bare Co(0001), surface Co atom (bonded to 9 Co, and to C of the adsorbate; 0.2 Å above the adsorbate-free surface's top heavy atom; one of 3 alike) beside intact adsorbed tricarbonyl(1,3-cyclohexadiene)ruthenium, coverage 1.19 per nm² by RPBE ΔSCF on r2SCAN+rVV10 geometries (remark: its lab check passed, but had no case like this; its calibration, in a metal, may not carry over; about the mean of a spin-split line) → Co 2p3/2 binding energy (referenced to the Fermi level, calibrated to one measured line) 778.22 eV
hydroxylated monoclinic HfO2(-111) surface (2.3 terminal OH/nm², 2.3 bridging OH/nm²), Co atom (bonded to 5 C and Co; one of 2 alike) of intact adsorbed dicobalt hexacarbonyl tert-butylacetylene, surface concentration Γ = 0.76 nm⁻² by HSE06 ΔSCF on r2SCAN+rVV10 geometries (remark: its lab check passed, but had no case like this; its calibration, in a metal, may not carry over; less sure, as electrons probably drifted into a level that the hole pulls down; less sure for a transition metal in a compound) → EB(Co 2p3/2) (adsorbate-free surface E_vac = 0, calibrated to one experimental line) 786.40 eV
bare Ir(111), Co atom (bonded to N and 3 C) of intact adsorbed Co(CO)3(NO), coverage 0.98 per nm² by r2SCAN ΔSCF on r2SCAN+rVV10 geometries (remark: its lab check passed, but had no case like this; its calibration, in a metal, may not carry over; at best metastable, as a reacted form is lower; less sure for a transition metal in a compound) → Co 2p3/2 binding energy (referenced to the Fermi level, calibrated to one measured line) 779.07 eV